crystal, system, method, remark, result
amorphous Ga2O3, "Ga atom (neighbours O at 1.82, 1.97, 2.06 and 2.09 Å; H at 1.57 Å; nearest metal Ga at 3.12 Å; 1.57 Å from the defect) at an O vacancy holding one H (charge -1; as H on metal; the missing O was bonded to 3 Ga; nearest metals Ga at 1.4 Å, Ga at 1.7 Å, Ga at 2.1 Å, Ga at 3.1 Å and Ga at 3.5 Å)", r2SCAN ΔSCF, "not checked against measurements; a learned potential made the glass; metals trap two of the electrons; without the cell's charged background, about 0.2 eV higher per unit of positive charge", core-level Ga 2p binding-energy shift (relative to its element's mean in the defect-free film) -0.63 eV
"indium gallium oxide (amorphous, 1 In per 5 Ga)", "Ga atom (neighbours O at 1.80, 1.85 and 1.86 Å; H at 1.68 Å; nearest metal Ga at 3.08 Å; 1.68 Å from the defect) at an O vacancy holding two H (charge 0; as two H on metals; the missing O was bonded to 3 Ga; nearest metals Ga at 1.9 Å, Ga at 2.0 Å, Ga at 2.1 Å, Ga at 3.7 Å and Ga at 3.9 Å)", LAK ΔSCF on r2SCAN geometries, not checked against measurements; a learned potential made the glass, core-level Ga 2p binding-energy shift (relative to its element's mean in the defect-free film) 0.28 eV
amorphous oxide with a metal composition of In:Ga:Zn = 1:4:1, "Ga atom (with a share of the trapped electrons; neighbours O at 1.83 and 1.95 Å; H at 2.14 Å; nearest metal In at 2.68 Å; 2.06 Å from the defect) at an O vacancy holding one H (charge -1; as H on metal; the missing O was bonded to 3 Ga; nearest metals Ga at 1.5 Å, Ga at 2.1 Å, Ga at 2.4 Å, Ga at 3.7 Å and Ga at 3.8 Å)", HSE06 ΔSCF on r2SCAN geometries, "not checked against measurements; a learned potential made the glass; metals trap two of the electrons, and in HSE06 such forms are almost never as stable as charge +1; without the cell's charged background, about 0.2 eV higher per unit of positive charge", core-level Ga 2p binding-energy shift (relative to its element's mean in the defect-free film) -0.36 eV
"gallium zinc oxide (amorphous, 5 Ga per 1 Zn)", "Ga atom (with a share of the trapped electrons; neighbours O at 1.83, 1.87 and 1.89 Å; nearest metal Ga at 2.32 Å; 4.73 Å from the defect) at an O vacancy holding one H (charge -1; as H on metal; the missing O was bonded to 3 Ga; nearest metals Ga at 1.8 Å, Ga at 1.8 Å, Ga at 2.5 Å, Ga at 3.4 Å and Ga at 3.7 Å)", HSE06 ΔSCF on r2SCAN geometries, "not checked against measurements; a learned potential made the glass; metals trap two of the electrons; without the cell's charged background, about 0.2 eV higher per unit of positive charge", core-level Ga 2p binding-energy shift (relative to its element's mean in the defect-free film) -1.19 eV
"gallium zinc oxide (amorphous, 2 Ga per 1 Zn)", "Ga atom (neighbours O at 1.82, 1.84, 1.90 and 1.94 Å; nearest metal Zn at 2.84 Å; 3.3 Å from the defect) at interstitial H (charge +1; as a hydroxyl; nearest metals Ga at 2.3 Å, Ga at 2.6 Å, Ga at 2.7 Å, Ga at 3.1 Å and Ga at 3.3 Å)", LAK ΔSCF on r2SCAN geometries, "not checked against measurements; a learned potential made the glass; includes a lasting rearrangement of the glass; without the cell's charged background, about 0.2 eV higher per unit of positive charge", core-level Ga 2p binding-energy shift (relative to its element's mean in the defect-free film) 0.28 eV
amorphous InGaZnO4, nearest metal to an H on metal at an O vacancy holding one H (charge -1; with two electrons trapped on metals), HSE06 ΔSCF on r2SCAN geometries, "not checked against measurements; a learned potential made the glass; without the cell's charged background, about 0.2 eV higher per unit of positive charge; most sites may ionize in a larger cell; some sites aren't minima in HSE06; some sites include a lasting rearrangement of the glass; most sites are probably less stable than at charge +1", "core-level Ga 2p binding-energy shift (relative to its element's mean in the defect-free film, mean over 24 sites where that is Ga) -0.21 eV; core-level Ga 2p binding-energy shift (relative to its element's mean in the defect-free film, lowest of 24 sites where that is Ga) -0.67 eV; core-level Ga 2p binding-energy shift (relative to its element's mean in the defect-free film, highest of 24 sites where that is Ga) 0.20 eV; core-level Ga 2p binding-energy shift (relative to its element's mean in the defect-free film, mean over the 13 sites where it's bonded to 3 O and 1 H) -0.18 eV; core-level Ga 2p binding-energy shift (relative to its element's mean in the defect-free film, mean over the 10 sites where it's bonded to 4 O and 1 H) -0.24 eV"
"indium gallium oxide (amorphous, 2 In per 1 Ga)", "Ga atom (neighbours O at 1.89, 1.89, 1.94, 2.04 and 2.04 Å; nearest metal Ga at 3.08 Å; 3.77 Å from the defect) at interstitial H (charge +1; as a hydroxyl; nearest metals In at 2.6 Å, In at 2.8 Å, In at 2.8 Å, Ga at 3.3 Å and In at 3.6 Å)", LAK ΔSCF on r2SCAN geometries, "not checked against measurements; a learned potential made the glass; without the cell's charged background, about 0.2 eV higher per unit of positive charge", core-level Ga 2p binding-energy shift (relative to its element's mean in the defect-free film) 0.14 eV